## Ga5PSb4 (Imm2), (100) surface, 8.5 Å film
LDA results
conduction band minimum below the vacuum level: 4.22 eV

## Al2BP2As (P3m1), (11-20) surface, 9.2 Å film
TPSS results
conduction band minimum below the vacuum level: 4.53 eV

## Bi2OS2, nanosheet
HSE06 results
conduction band minimum below the vacuum level: 3.07 eV

## Ba2GeO2Te2 (P2_1/m), (010) facet, 15.9-Å-thick slab
HSE06 results
conduction band minimum below the vacuum level: 3.46 eV

## ScAgP2Se6, S substitutional on Se (S(Se)) in a sheet, 1/18 substitution
r²SCAN results
conduction band minimum below the vacuum level: 4.03 eV

## SrBeAsH (P3m1), (11-20) surface, 7.9 Å film
HSE06 results
conduction band minimum below the vacuum level: 2.51 eV

## Hg5S3Se2 (C2), (100) surface, 4.7 Å film
HSE06 results
conduction band minimum below the vacuum level: 3.33 eV

## RbGaSbH (P3m1), (11-20) surface, 10.9 Å film
PBEsol results
conduction band minimum below the vacuum level: 2.68 eV